DFT results

compound & space group & case & theory & remark & result \\
\hline
clean (001)-oriented monoclinic HfO2 surface & - & B atom (in BH4; bonded to 4 H, and to Hf of the surface) of reacted B2H6 (split into BH2 (on Hf and O) and BH4 (on Hf)), coverage 0.95 per nm² & HSE06 ΔSCF on r2SCAN+rVV10 geometries & not checked against measurements; the surface is metastable, as it has a lower form; other products may be lower & B 1s binding energy shift relative to B bonded to 4 H and B in gas-phase B2H6 -2.53 eV \\
diffusion of the interstitial O along the coincidence interface of NiAl(110) with two sheets of graphene & - & matched at 9:20 surface cells, rotated by 30°, graphene strained by 0.8% and -1.2% & r2SCAN+rVV10 & the same calculation in r2SCAN missed its lab check; an idealized interface & ΔE_seg (reference: same defect in bulk NiAl, negative = segregation favored) -2.63 eV \\
clean (10-10)-oriented AlN surface & - & O atom (bonded to C, and to Al of the surface; O-C 1.30 Å, O-surface Al 1.90 Å) of intact adsorbed CoCp(CO)2, coverage 1.08 per nm² & r2SCAN+rVV10 & - & height above the topmost non-hydrogen atom of the adsorbate-free surface 1.7 Å \\
Pd_4 cluster adsorbed on Pt(111) & - & unreacted with the surface & RPBE & the same calculation in r2SCAN+rVV10 missed its lab check & flat-lying to heaped or upright conversion energy 0.86 eV \\
sublimation 1/2 Al2(NHtBu)2(NMe2)4(s) → AlC8H22N3(g) & - & molecular crystal, space group P21/c, 2 formula units per primitive cell & r2SCAN-D4//rev-vdW-DF2 & the same calculation in rev-vdW-DF2 missed its lab check on differences between like compounds & ΔH_sub(298 K) 183.5 kJ/mol \\
bare Al(111) & - & ordered monolayer of the thiol C12H10S (R-SH → RS* + ½ H2, R = biphenyl-4-yl), 3.63 molecules per nm², 1 per cell & optB88-vdW on rev-vdW-DF2 geometries & not checked against measurements; a thicker slab binds a little more weakly & energy change per molecule on reaction of the gas with the uncoated surface (negative if energy is released) -2.12 eV \\
a-Al2O3/a-In3GaZn2O8 stack & - & O atom (bonded to 1 Al at 1.80 Å, 1 Ga at 1.87 Å and 1 In at 2.20 Å; 0.2 Å into the amorphous Al2O3 from the interface) in a stack & r2SCAN ΔSCF on HSE06 geometries & atoms' shifts narrowly missed their lab check; one small model of the interface & O 1s core-level shift with respect to the mean binding energy in the a-Al2O3 interior -0.17 eV \\
SiO2(101) (α-cristobalite, single SiOH: 4.9 nm⁻²) & - & C atom (in CH2Zn; bonded to 2 H and Zn) of the adsorbed product of the step O-ZnMe* + H → O-Zn(CH2)* + H2 (earlier: ZnMe2 binds at O-H and loses Me as CH4), coverage 0.61 per nm² & r2SCAN ΔSCF on r2SCAN+rVV10 geometries & its lab check passed, but had no case like this; the product may have lower forms; less sure, as electrons probably drifted into a level that the hole pulls down; about the mean of a spin-split line & C 1s binding energy (referenced to the vacuum level of the adsorbate-free surface, calibrated to one measured line) 290.10 eV \\
(CH3)3CNH2* dissociation to CH3C(CH2)(CH3)NH2* and H* on the Mo(110) surface at a Cp precoverage of 2.3 nm⁻² & - & 1.75 nm² cell & optB88-vdW//rev-vdW-DF2 & the same calculation in rev-vdW-DF2 missed its lab check on clean surfaces' barriers & barrier height from the adsorbed reactant to the transition state 0.82 eV \\
amorphous In-Ga oxide (In:Ga = 2:1) & - & O atom (bonded to 2 In and 1 Ga at 1.88 to 2.55 Å), defect-free, quenched sample 8 & DFT (r2SCAN) & such values missed their lab check; a learned potential made the glass & ¹⁷O quadrupolar coupling constant C_Q -5.05 MHz; quadrupolar asymmetry parameter ηQ 0.85 \\
aqueous-phase ligand exchange [Pb(C6H4O2)(H2O)2] + C6H4O2²⁻ → [Pb(C6H4O2)2]²⁻ + 2 H2O & - & ligand, in any protonation state: catecholate & PBE0-D3(BJ)/SMD//B3LYP-D4 with no outer waters & the same calculation in ωB97M-V/SMD missed its lab check; the method's mean absolute error on like measurements is 10.0 log units & common logarithm of the equilibrium binding constant at 25 °C 13.7 \\
O vacancy near the amorphous La2O3/amorphous SiO2 interface & - & 0.3 Å into the amorphous SiO2 from interface 1, total charge 0, reaction: the O vacancy + H2 → 2 H on its cations & r2SCAN+rVV10 & one path at one site in one model; the H2 is bound to the site; the start is hardly a minimum; not checked against measurements & forward activation energy 0.03 eV; reaction energy -0.88 eV \\
diamond (C) & - & substitutional Au, charge 0, spin 3/2, about Td symmetry, nucleus: Au with 4 C at 1.91 Å, part of the defect and with the most spin & DD-PBE0 on HSE06 geometries & - & atomic spin population (Voronoi partitioning) 0.639 electrons \\
OsAl & Pm-3m & vacancy-assisted Ni migration, on Al's site, paired with a vacancy of Al & DFT (r2SCAN) & not checked against measurements; an upper bound; activation energies built on it missed their lab check & migration energy for three-dimensional diffusion 4.04 eV; energy of the highest solute–vacancy exchange transition state above the lowest-energy solute–vacancy pair 1.83 eV \\
hydroxylated h-La2O3(0001) with 10.0 OH nm⁻² & - & surface O atom (bonded to H and 2 La, and to Ta of the adsorbate; donating an H bond to O; level with the adsorbate-free surface's top heavy atom) beside the adsorbed product of the step O-H* + Ta(NtBu)(NEt2)3 → O-Ta(NtBu)(NEt2)2* + HNEt2, coverage 0.83 per nm² & HSE06 ΔSCF on r2SCAN+rVV10 geometries & its lab check passed, but had no case like this; one of several forms of this termination; the surface is metastable, as it has a lower form; the substrate's O line converged slowly; the product may have lower forms; a little less sure, as it converged slowly & EB(O 1s) − EB(substrate O 1s) 2.52 eV \\
gas-phase dissociative ionization e⁻ + NbCl5(py) → NbCl5⁺ + pyridine + 2 e⁻ & - & py: pyridine & B2GP-PLYP-D3(BJ)//ωB97X-D3(BJ) & not checked against measurements & 0 K thermochemical limit for the reaction 11.41 eV \\
a 3-atom In cluster on TiN(111), with a full layer of F in the places of the next N & - & unreacted with the surface & DFT (PBEsol) & the same calculation in r2SCAN+rVV10 missed its lab check; a larger cell may hold a lower, longer shape; an idealized termination & flat-lying to heaped or upright conversion energy -0.02 eV \\
reaction Al(N(CH3)2)(Cp)* → Al(N(CH3)2)* + (Cp)* on Al/Cu-terminated η2-CuAl(001) (axes b < c < a) & - & - & rev-vdW-DF2 & this method puts whole depositions too far uphill & reaction energy for separately adsorbed reactants and products -0.16 eV \\
solid CB4F6O (SMILES [O+]#C[B-](B(F)F)(B(F)F)B(F)F) & - & molecular crystal, space group P21/c, 8 formula units per primitive cell & r2SCAN+rVV10//rev-vdW-DF2 & the same calculation in rev-vdW-DF2 missed its lab check on differences between like compounds & ΔE_sub (static, no vibrations) 88.2 kJ/mol; ΔH_sub(298 K) 83.6 kJ/mol \\
beta-Si3N4 & - & vacancy–C complex (V_N–C_Si), on the N site with 3 Si neighbours at a mean 1.73 Å, net spin 0 μB at charge +1 and 1 μB at charge 0 & r2SCAN + one-dimensional multiphonon theory with HSE06 coupling & such values missed their lab check badly, and real capture can be far faster & direct NMP hole capture cross section, 300 K, charge state 0 3.7e-18 cm² \\
TiSi2O6 in the amorphous state & - & one Cl2 molecule, at one cell's lowest site, centred 2.98 Å from the nearest atom of the undisturbed glass, closest contact Cl to O 3.22 Å & PBE0-D3(BJ) on r2SCAN+rVV10 geometries & not checked against measurements; a learned potential made the glass; bonds of the glass change; for the intact gas, which may also react with the glass & E_sol (vs. free gas, < 0 if bound) -0.52 eV \\
the reaction Hf(NH3)Cl4* → Hf(NH3)Cl3* + Cl* on Hf/N-terminated HfN(100) & - & - & RPBE//rev-vdW-DF2 & - & barrier height from the adsorbed reactant to the transition state 0.92 eV \\
In–O bond cleavage in In(OH)F(H2O)-OIn(OH)2(H2O) (a cluster model of In2O3) by HCl in aqueous solution & - & 3 further explicit waters, etchant at 1 mol/L, its parts already together, a path on which the metal first binds the new group & LC-ωPBE-D3(BJ)/SMD//B3LYP-D4 & this method missed its lab check; the change with temperature is unreliable; the metal has fewer neighbors than in many solids, so may react far more easily than its film; the metal may hold too few waters; ωB97M-V's barriers on metals are below measured ones; forms with a further bridge, which can be much lower, were left out & lg(k/s⁻¹) per bond from Eyring theory at 80 °C and c(preassociated etchant) = 1 mol/L 7.3 \\
aqueous cleavage of the Ge-O bond of GeH(GeH3)2-OH (a cluster model of germanium) by water & - & 3 further explicit waters, in pure water, associative path & ωB97M-V/SMD//B3LYP-D4 & this method missed its lab check & G(reactant complex) − G(separated reactants) at 25 °C 12.8 kJ/mol; ΔG of the adduct intermediate with respect to the separate reactants at 25 °C 101.5 kJ/mol; free energy of the product complex with respect to the isolated reactants at 25 °C 11.4 kJ/mol \\
clean rutile GeO2(110) surface & - & etch step *GeF + HF(g) → *GeF-F + H (on 1 O) (HF splitting its H-F bond; once the site has reacted with 1 HF), 1.07 nm² cell & rev-vdW-DF2//r2SCAN+rVV10 & not checked against measurements; a higher saddle may lie on the way; other bonds change too; sensitive to the slab's thickness & reaction barrier measured from the adsorbed initial state 1.08 eV; ΔETS vs. isolated reactants 0.32 eV; reverse barrier 0.27 eV \\
C2H5* fragmentation step giving CH3* + CH2* on a CoSi2(110) slab with an Co/Si mixed termination & - & - & RPBE//rev-vdW-DF2 & - & barrier height from the adsorbed reactant to the transition state 1.52 eV \\
amorphous In-Ga mixed oxide with a molar In-to-Ga ratio of 3:1 & - & Ga atom (bonded to 6 O; 3.85 Å from the defect) at interstitial H (charge -1; as H on metal; nearest metals In at 1.8 Å, In at 2.1 Å, In at 2.3 Å, In at 2.8 Å and In at 3.5 Å) & HSE06 on r2SCAN geometries & such values missed their lab check; a learned potential made the glass; usually not the lowest form at this charge & ⁷¹Ga quadrupolar coupling constant C_Q 11.2 MHz \\
ZrSSe (Se-Zr-S from the bottom) on SnS2 bilayer sliding from AbC AcB to AbC BaC stacking & - & sites lettered from the bottom, anions in capitals, strained to a common lattice & optB86b-vdW & not checked against measurements; sensitive to the choice of valence shells & binding energy between the layers in the AbC BaC stacking 21.19 meV/Å²; interlayer sliding barrier, starting from the AbC BaC stacking 20.70 meV per unit cell; ΔEb/A for sliding out of AbC BaC stacking 1.758 meV/Å²; interlayer sliding barrier, starting from the AbC AcB stacking 10.52 meV per unit cell; τ_max for interlayer sliding out of AbC BaC stacking 391 MPa \\
Co & P6_3/mmc & substrate-free layer, 1.19 nm thick, parallel to the (0001) plane, 6 atomic layers, with 9.6 O atoms/nm² adsorbed in an ordered layer on the top face & DFT (PBEsol) & not checked against measurements & [E(slab + n O) − E(slab) − (n/2) E(O2)]/n without ZPE -2.52 eV \\
hydroxylated α-Al2O3(0001) (15.3 bridging OH/nm²) & - & band of the bend of OH bonded to two Al and Hf (the higher in wavenumber of 2 such; one mode per cell) at the reacting site after the step O-H* + O-Hf(OH)3* → (O)2Hf(OH)2* + H2O (earlier: HfCl4 binds at O-H and loses Cl as HCl, then H2O replaces the grafted group's Cl with OH, releasing HCl (three times)), 1.4 nm² cell & rev-vdW-DF2 & not checked against measurements; the product may have lower forms & infrared band strength per cell for out-of-plane polarisation 30 km/mol \\
pristine (110) facet of Ta & - & ordered monolayer of the carboxylic acid C13H26O2 (R-COOH → RCOO* + ½ H2, R = dodecyl), 4.35 molecules per nm², 1 per cell & rev-vdW-DF2 & this kind of calculation missed its lab check; such tilts were far too large; a carboxylate has bent over, and binds through its carbon too & tail tilt angle θ from the surface normal 38 degrees \\
GaN & - & Li–B complex (Li_Ga–B_Ga), net spin 1 μB at charge +1 and 0 μB at charge 0, in a metastable form at charge +1 & DD-r2SCAN & the same atoms are lower as another defect; such values missed their lab check & effective phonon energy at charge +1, +1/0 configuration coordinate 36 meV; E_rel (q = 0, from the q = +1 geometry) 0.82 eV; Huang–Rhys factor for lattice relaxation after the charge-state change +1 → 0, evaluated in charge state 0 17; effective phonon energy at charge 0, +1/0 configuration coordinate 44 meV; emission linewidth at 0 K for electron capture by the +1 charge state 0.48 eV \\